Computed values

At the r²SCAN level, Na₂CaO₂ in P3̄m1, no. 164 shows a net moment of 0.00 μB per atom. At the GGA-PBE level, GdPaO4 in P4/mmm shows a net moment of 0.00 μB per atom. According to r²SCAN, PuPtAs in P6₃/mmc, no. 194 has a net moment of 0.00 μB per atom. At the r2SCAN+rVV10 level, TlEuSe₂ in R3̄m, no. 166 shows a net moment of 0.00 μB per atom. According to r²SCAN, VB₂ in P6₃/mmc, no. 194 has a net moment of 0.00 μB per atom. At the HSE level, YCuMgSe2S in Cmcm shows a net moment of 0.00 μB per atom. At the r²SCAN level, α-Zr(HPO₃)₂ shows a net moment of 0.00 μB per atom. According to r²SCAN, LuPtSi₂ in Immm, no. 71 has a net moment of 0.00 μB per atom. At the r2SCAN+rVV10 level, VSbO₄ in P1, no. 1 shows a net moment of 0.00 μB per atom. According to GGA-PBE, Cs₆OI₂ in P4/mnc, no. 128 has a net moment of 0.00 μB per atom. According to r2SCAN+D4, AsCl5 in P-43m has a net moment of 0.00 μB per atom. At the GGA-PBE level, LiMnF₄ in P2₁/c, no. 14 shows a net moment of 0.67 μB per atom. At the GGA-PBE level, Nb5Ga13 in Cmmm shows a net moment of 0.00 μB per atom. According to r²SCAN, CoNiPd₂Sn₄ in P2/m, no. 10 has a net moment of 0.00 μB per atom. According to r2SCAN+rVV10, ullmannite-type IrSbSe in P213 has a net moment of 0.00 μB per atom. According to r2SCAN+rVV10, RbY₂SbS₅ in C2/m, no. 12 has a net moment of 0.00 μB per atom. According to r2SCAN+D4, CO2 in Pa-3 has a net moment of 0.00 μB per atom. At the GGA-PBE level, Sr₂Ca₃Y₄O₁₁ in C2/m, no. 12 shows a net moment of 0.00 μB per atom. At the r²SCAN level, ScCuSn in R3m shows a net moment of 0.00 μB per atom. According to GGA-PBE, LuAsO₄ in Cmcm, no. 63 has a net moment of 0.00 μB per atom. According to r2SCAN+U+rVV10, Fe₂OCl₄ in Cmc2₁, no. 36 has a net moment of 0.00 μB per atom. At the r²SCAN level, CsPbAlTe₃ in Cmcm, no. 63 shows a net moment of 0.00 μB per atom. According to HSE, LiAcSiO₄ in I4̄, no. 82 has a net moment of 0.00 μB per atom. According to GGA-PBE, TlFe(SeO3)2 in R3 has a net moment of 0.00 μB per atom.